Within ωB97M-V/SMD//B3LYP-D4 with no outer waters, Cr(C2H4NO2)(H2O)4²⁺ (aq) (octahedral, quartet, ligand bound by 1 amine N and 1 carboxyl O; ligand, in any protonation state: glycinate) is found to have an IAO charge on Cr of 1.56 e, an intrinsic atomic orbital charge on the glycinate ligand of -0.36 e, an IAO charge per coordinated H2O (avg.) of 0.20 e, an intrinsic atomic orbital (IAO) charge of the most positive hydrogen of 0.452 e and an atomic spin population of chromium of 2.97. Within scalar-relativistic r2SCAN, a two-atom system of uncharged Y and Sb in free space (lowest electronic state found, head-on collision, by centre-of-mass energy) (remark: not checked against measurements) is found to have a r_min at 1000 eV of 0.699 Å and a r_min at 3000 eV of 0.4928 Å. Within LAK, N on O's site in a stack of amorphous ZrO2 between TiN(001) electrodes (2.1 Å from the electrode's outer plane at interface 1, at a site bonded to 1 Ti + 3 Zr, 8.6×10¹³ per cm²) (remark: one site in one model; includes another atom's leaving its site; includes a wider rearrangement of the stack; not checked against measurements) is found to have an E_f at the electrode's E_F (N2 and O2 molecule references) of 2.49 eV. A missing indium atom (v_In) in ZnGaInO4 (space group No. 10) (with its cations ordered, on the In site with 6 O neighbours at a mean 2.19 Å, net spin 1 μB at charge 0 and 2 μB at charge -1, in a metastable form at charge 0) was studied in HSE06 (remark: may be a broken-symmetry spin state; one charge is never the lowest (negative U)), where its (0/−) thermodynamic transition level above the valence band edge equals 0.61 eV and its (0/−) thermodynamic transition level below the conduction band edge equals 2.41 eV. Within binary-encounter-Bethe (BEB) theory on Hartree-Fock orbitals with an ωB97M-V threshold, gaseous HfI2 (name: hafnium diiodide) (remark: not checked against measurements; Hartree-Fock's electronic state may differ from DFT's; spin-contaminated) is found to have a peak value of the total electron ionisation cross-section Q_ion of 15.6 Å² and an energy of the electron-impact ionisation cross-section maximum of 53 eV. Within r2SCAN with half a core hole, an O atom (neighbours Ga at 1.91 Å (which has 5 O), In at 2.23 Å (6 O), In at 2.25 Å (6 O), In at 2.36 Å (5 O)) in a-InGaO (In:Ga = 3:1) (defect-free, quenched sample 1, rearranged to a lower form, 1 eV broadening, energy scale calibrated to ZnO's measured peak) (remark: not checked against measurements; a learned potential made the glass) is found to have an O K-edge absorption cross section at the 1st of 2 peaks of 1.45 Mb and an O K-edge absorption cross section at the 2nd of 2 peaks of 1.08 Mb. H2 adsorbed on methylated amorphous SiO2 (a model of SiOCH), with 2.8 Si-CH3 and 1.4 OH per nm², carrying the product of O-H* + Ru(EtCp)(dmpd) → O-Ru(EtCp)* + Hdmpd (1.45 nm² cell) was studied in r2SCAN+rVV10 (remark: one patch of a glass that a learned potential made; the precursor's own reaction is doubtful; the slab may have a lower form), where its adsorption-induced change in cell dipole moment, positive with the positive end outward equals 0.06 e Å, its ZPE correction to the adsorption energy equals 0.15 eV and its harmonic adsorption entropy at 250 °C and 1 bar equals -121 J/(mol K). Within B2GP-PLYP-D3(BJ)//ωB97X-D3(BJ), the gas-phase dissociative ionization e⁻ + PH(OMe) → PH⁺ + OCH3 + 2 e⁻ (remark: not checked against measurements) is found to have a thermodynamic energy threshold E_thr at 0 K of 13.38 eV. Within PBE0-D3(BJ), the gas-phase reaction Se(NEtMe)2 → SeH(NEtMe) + MeN=CHMe (remark: not checked against measurements) is found to have a ΔH‡ (298 K), one step of 173.6 kJ mol⁻¹ and an entropy of activation at 298 K and 1 bar (one step) of 1 J/(mol K). An O atom (neighbours Ga at 1.86 Å (which has 4 O), Ga at 1.88 Å (4 O), Ga at 1.92 Å (2 O); 2.72 Å from the defect) at an O vacancy holding one H (charge 0; as H on metal; the missing O was bonded to 2 Ga; nearest metals Ga at 1.2 Å, Ga at 2.2 Å, Ga at 3.2 Å, Ga at 3.5 Å and Ga at 3.5 Å) in non-crystalline Ga2O3 was studied in HSE06 on r2SCAN geometries (remark: a learned potential made the glass; this form is never the stable one in HSE06), where its s-orbital spin population in the atom's PAW sphere equals 0.006 electrons and its atomic p spin population (PAW sphere) equals 0.021 electrons. An O atom (bonded to 2 In and 1 Ga; 2.74 Å from the defect) at an O vacancy holding one H (charge +1; as H on metal; the missing O was bonded to 3 Ga; nearest metals Ga at 1.8 Å, Ga at 1.8 Å, Ga at 2.2 Å, Ga at 3.5 Å and Ga at 3.9 Å) in a-InGaO (In:Ga = 1:5) was studied in r2SCAN (remark: such values missed their lab check; a learned potential made the glass), where its ¹⁷O quadrupole coupling constant (C_Q) equals 5.75 MHz and its EFG tensor asymmetry equals 0.48. Within harmonic transition-state theory on rev-vdW-DF2, the dissociation of adsorbed SiCl2I2 into adsorbed SiCl2I and I on the Co/Si-terminated CoSi(100) surface (remark: this method missed its lab check on barriers) is found to have a log10 of the reverse rate coefficient in s⁻¹ per surface site at 300 °C, for unit coverages of the reacting species of -1.8 and a log10 of the reaction probability per gas-surface collision at 300 °C of 0.0. Aniline adsorbed on bare Mo(110) surface (1.12 nm² cell) was studied in optB88-vdW//r2SCAN+rVV10 (remark: not checked against measurements), where its molecular ΔE_ads (negative for binding) equals -2.94 eV. an O vacancy near the interface of amorphous ZrO2 on amorphous Al2O3 (3.1 Å into the amorphous ZrO2 from interface 2, at a site bonded to 2 Zr) was studied in HSE06 (remark: one site in one model), where its spin-only total magnetic moment of the supercell, charge state 0 equals 0.00 μB and its nearest Zr–Zr spacing across the vacancy for q = 0 equals 4.84 Å. CH3CCHCCH2 adsorbed on Al-terminated θ-CuAl2(001) precovered with 10.9 O per nm² (1.46 nm² cell) was studied in rev-vdW-DF2 (remark: the surface itself rearranges; the layer rearranges into a higher form than its reference, and a lower one may exist; the layer has a lower arrangement that the search missed; may include a further rebuilding of the surface), where its minimum bond length from adsorbed-species carbon to surface aluminum equals 2.01 Å and its longest intra-adsorbate C-C bond length equals 1.56 Å. an interstitial In atom in amorphous hydrogenated silicon nitride, a-SiN:H, containing 20 at.% H (charge +2, Fermi level at mid-gap, mean over cells' lowest sites) was studied in DD-PBE0 on r2SCAN geometries (remark: not checked against measurements; the glass is a bond-switching model; the guest binds to a flaw of the glass in some cells), where its E_sol vs. isolated In atom equals 0.80 eV. In substituting for Al at an intrinsic stacking fault (ISF) on (111) in AlP (space group No. 216) (charge 0, relative to its site in the bulk) was studied in PBEsol on rescaled r2SCAN geometries (VASP) (remark: not checked against measurements), where its site energy at 0.4 Å from the fault center toward the cation face (hexagonal stacking) equals -0.009 eV and its E_site (hexagonal stacking, 2.8 Å from the fault midplane toward the anion face) equals -0.015 eV. An O atom (bonded to 3 In and 1 Ga; 3.43 Å from the defect) at interstitial H (charge +1; as a hydroxyl; nearest metals Ga at 2.5 Å, Ga at 2.6 Å, Ga at 2.6 Å, In at 2.8 Å and In at 2.9 Å) in a-InGaO (In:Ga = 2:1) was studied in LAK on r2SCAN geometries (remark: such values missed their lab check; a learned potential made the glass), where its ¹⁷O quadrupole coupling constant (C_Q) equals 1.31 MHz. 2-atom W nucleus on H-terminated Si(110) (1 H per top Si) (lowest form found, including any reaction with the surface) was studied in r2SCAN+rVV10 (remark: it reacts with the surface, and a lower structure may well be missing), where its closest W···W contact within the cluster equals 2.54 Å, its shortest adsorbate–H(surface) distance equals 1.70 Å, its q_B(cluster) equals 1.01 e, its Σm_Hirshfeld over the cluster atoms (spin only) equals 0.0 μB and its binding energy of the cluster to the surface, relative to the free cluster in the same frozen geometry (positive if bound) equals 7.43 eV. the aqueous cleavage of the Ge-O bond of GeCl2(OH)-OGeH3 (a cluster model of GeO2) by H2O2 (keeping its O-O bond) (3 further explicit waters, etchant at 1 mol/L, associative path) was studied in ωB97M-V/C-PCM//B3LYP-D4 (remark: this method missed its lab check; in ωB97M-V/SMD it lies below a neighboring minimum, so is no barrier from that side), where its G_rel of the Ge–O bond-forming, H-transfer transition state TS1 (25 °C, zero at separated reactants) equals 32.4 kJ mol⁻¹ and its G_rel of the 2nd TS (H transfer, 25 °C, reference: reactants at infinite separation) equals 34.8 kJ mol⁻¹. Within CCSD(T)//ωB97X-D3(BJ), gaseous P(SiH3)2 (name: bis(silyl)phosphorus) (remark: not checked against measurements) is found to have a VIE of 9.15 eV, an adiabatic ionization energy (rearranged cation) of 7.37 eV, an E(neutral) − E(anion) with both at the neutral equilibrium geometry of 2.12 eV, an electron affinity E(optimized neutral) − E(optimized anion) of 2.37 eV and a vertical detachment energy of the anion of 2.62 eV. Tantalum replacing carbon (Ta_C) in 4H-SiC (4H polytype, quasi-cubic (k) C site, charge +1, Ta relaxed off the site, no free-carrier scattering, 1e20 defects/cm³, averaged over directions) was studied in r2SCAN + T-matrix and Boltzmann transport (remark: this method missed its lab check on dopants that give free carriers), where its LTC at 300 K with the defect modelled solely by its mass difference ΔM equals 134 W m⁻¹ K⁻¹. the gas-phase ligand exchange RuCp2 + AlCl3 → RuCpCl + AlCpCl2 was studied in ωB97M-V//ωB97X-D3(BJ) (remark: not checked against measurements), where its 298 K reaction enthalpy equals 247.3 kJ mol⁻¹, its Gibbs free energy change for the reaction at 100 °C and 1 bar equals 219.3 kJ mol⁻¹, its Gibbs free energy change for the reaction at 200 °C and 1 bar equals 212.4 kJ mol⁻¹, its Gibbs free energy change for the reaction at 300 °C and 1 bar equals 205.6 kJ mol⁻¹ and its Gibbs free energy change for the reaction at 400 °C and 1 bar equals 198.9 kJ mol⁻¹. Within rev-vdW-DF2, a single As-for-Al substitution in the uppermost atomic plane of Al(111) (remark: this method missed its lab check on pure metals) is found to have a ΔE for host + AsH3(g) → host with As in place of one Al + 3/2 H2(g) + Al(s) of -0.85 eV and a segregation energy E_seg with respect to the same type of site at a depth of 4.7 Å (negative if this site is favoured) of -0.45 eV.